First-principles data

Calculations on monoclinic Ga2O3 (spherical average) with HSE06 (partly with r2SCAN force constants) + Boltzmann transport (3- and 4-phonon and isotope scattering) (remark: not checked against measurements) yield a κ_lat at 300 K with boundary scattering (L = 20 nm) of 5.64 W/m·K, a κ_lat at 300 K with boundary scattering (L = 100 nm) of 9.08 W/m·K and a κ_lat at 300 K with boundary scattering (L = 1000 nm) of 13.6 W/m·K. Calculations on Hi⁺ bonded to O at the 180° domain boundary on the (100) plane in polar Pca2₁ Hf0.5Zr0.5O2 (same sign of tetragonal distortion in both domains, no polar-layer offset, cations layered along [001], defect of charge +1 at fractional coordinates (0.25, 0.75, 0.25) of the paraelectric parent, 3-coordinated oxygen site, wall area 51 Å² per defect, oxygen stays within its cation tetrahedron as the wall moves) with HSE06 on r2SCAN+rVV10 geometries (remark: not checked against measurements; the fixed cell favours places midway through a step; depends on the cell's width; a lower path may be missing; uncorrected for its images' field, which can attract the wall) yield a migration barrier for the domain-wall step through the defect, easier direction of 0.568 eV, an energy barrier for the domain wall to step through the defect in the harder direction of 0.663 eV, an overall activation energy for the domain wall to cross the defect, easier direction of 0.655 eV and an overall energy barrier for the domain wall to pass the defect, harder direction of 0.663 eV. With r2SCAN+rVV10, we obtain for Mo(C6H6)2 adsorbed on bare α-MoO3(010) (coverage 0.77 per nm², reacted: split into MoC6H6 (on O) and C6H6 (unbound), 6 Mo-C bonds opened) (remark: not checked against measurements; electrons probably enter the slab's conduction band, so it's sensitive to the cell and method; other products may be lower) an adsorption energy of the reacted state relative to the gas-phase molecule (negative if exothermic) of -2.54 eV. With r2SCAN ΔSCF on HSE06 geometries, we obtain for a Ga atom (bonded to 4 N at 1.94 to 1.96 Å; 3.4 Å from the defect's centre; 1.6 Å into the Al0.25Ga0.75N from the interface at the Ga face (0001) of GaN) at interstitial H (charge +1; 2.7 Å into the Al0.25Ga0.75N from the interface at the Ga face (0001) of GaN) in a stack of pseudomorphic Al0.25Ga0.75N layer on a GaN(0001) substrate (remark: atoms' shifts narrowly missed their lab check; one small model of the interface; the alloy is an ordered stand-in) a Ga 2p core-level shift relative to the same atom in the defect-free structure of 0.30 eV. With B2GP-PLYP-D3(BJ)//ωB97X-D3(BJ), we obtain for the gas-phase dissociative ionization e⁻ + BiI3 → BiI2⁺ + I + 2 e⁻ (remark: not checked against measurements) a thermochemical threshold Eth(0 K) of 9.63 eV. Calculations on a shorted capacitor of polar (Pca21) Hf0.5Zr0.5O2 (001) between VN(110) electrodes (8 cation planes thick, ordered alloy, rock-salt VN strained to fit the film, single domain, polarization counted from cubic fluorite, at the interface that the polarization points away from) with r2SCAN+rVV10 (remark: not checked against measurements; the electrode is strained by up to 6.4%; an electrode reconstructed; an interface reacted; the film reconstructed here) yield an interfacial Hf–N contact density (Hf in the film, N in the electrode) of 1.3 per nm², a smallest interatomic separation between film-side Hf and electrode-side N of 2.32 Å, an average length of interfacial contacts between Hf atoms of the film and N atoms of the electrode of 2.32 Å, an interfacial Zr–V contact density (Zr in the film, V in the electrode) of 12.6 per nm², a smallest interatomic separation between film-side Zr and electrode-side V of 2.94 Å and an average length of interfacial contacts between Zr atoms of the film and V atoms of the electrode of 3.44 Å. With r2SCAN+rVV10//rev-vdW-DF2, we obtain for surface decomposition of CH2NH2* to CH2NH* + H* on the Si termination of NbSi2(10-12) (remark: the same calculation in rev-vdW-DF2 missed its lab check) an activation energy from the adsorbed reactant of 1.35 eV. Calculations on the CH3N(C)CHCH(O)N(CH3)CH3/Co(0001) adsorption system with r2SCAN+rVV10//rev-vdW-DF2 (remark: the same calculation in rev-vdW-DF2 missed its lab check) yield a formation energy with CH4(g), NH3(g), H2O(g) and H2(g) as reference species of 7.43 eV. With r2SCAN+rVV10, we obtain for ZB ZnO containing 16.7% cadmium (cation basis) (stress-free, Zn40Cd8O48 SQS supercell, one configuration) (remark: not checked against measurements) an a-axis length of 4.619 Å. With RPBE-D3//r2SCAN+rVV10, we obtain for BCl2 adsorbed on hydroxylated α-cristobalite SiO2(101) with 4.9 single Si–OH groups per nm² (0.61 intact molecules per nm²) (remark: the same calculation in r2SCAN+rVV10 missed its lab check; at best metastable, as a reacted form is lower in r2SCAN+rVV10) an adsorbate binding energy Eb (more negative = stronger binding) of -0.53 eV. With r²SCAN, we obtain for CoSi2 [Fm-3m] (CaF2-type, under uniaxial tensile stress along [210]) (remark: past the first instability in r2SCAN) a true tensile stress at 27.5% strain of 31.3 GPa, a true tensile stress at 30% strain of 32.3 GPa, a true tensile stress at 32.5% strain of 33.0 GPa, a true tensile stress at 35% strain of 33.2 GPa, a true tensile stress at 37.5% strain of 33.0 GPa and a true tensile stress at 40% strain of 32.3 GPa. Calculations on the etch step (*Si)3Si• + CF3I(g) → (*Si)3SiI + CF3(g) (the dangling bond taking I from CF3I) on Si(111), with one H on each top Si atom (1.15 nm² cell) with rev-vdW-DF2//r2SCAN+rVV10 (remark: not checked against measurements) yield a binding energy of the reactant to the surface (negative if bound) of -0.34 eV, a ΔE_rxn with reactants and products at infinite separation of -0.63 eV, a reaction energy from separated reactants to adsorbed products of -0.78 eV and a desorption energy E_des of the volatile product of 0.15 eV. Calculations on the reaction [C6H6N]* + MoO2Br2 → Br* + [C6H6N]MoO2Br at a full inhibitor layer of aniline (bound by aniline → C6H6N* + ½ H2; 4.5 per nm²) on bare TiN(100) (1.78 nm² cell) with optB88-vdW//r2SCAN+rVV10 (remark: not checked against measurements; other bonds change too) yield a reaction energy between isolated reactants and isolated products of 0.99 eV. With PBEsol, we obtain for a single Ru adatom on Rh(111) with both in-plane lattice constants reduced by 1.5% a shortest interatomic distance to Rh at the top of the lowest hopping barrier of 2.34 Å, an elevation above the unadsorbed surface's outermost atom at the activated state of the easiest hop of 1.88 Å, an atoms-in-molecules (AIM) charge at the saddle point of the minimum-barrier hop of 0.21 e and a magnitude of the adatom's Hirshfeld spin moment at the transition state of the lowest-barrier hop of 1.80 μ_B. Calculations on SiMe3(NMe2) adsorbed on aminated monoclinic HfO2(001), with 3.8 bridging NH2 and 3.8 bridging OH per nm² (coverage 0.95 per nm², intact) with ωB97M-V//r2SCAN+rVV10 (remark: not checked against measurements; the surface is metastable, as it has a lower form) yield an adsorbate binding energy Eb (more negative = stronger binding) of -0.78 eV. Calculations on Al substituting for Ge (AlGe) in alpha-quartz GeO2 (lowest-energy configuration for each charge state) with r²SCAN (remark: not checked against measurements) yield a lowest principal value of the force dipole tensor at defect charge q = -1, Fermi level at the top of the valence band (positive when it dilates the crystal) of -0.7 eV, a P2 (principal elastic dipole components ordered P1 ≤ P2 ≤ P3, positive = expansive), q = -1, EF = E_VBM of 0.6 eV and a largest elastic dipole eigenvalue at charge -1, Fermi energy at the valence-band maximum (positive if the lattice expands) of 1.7 eV.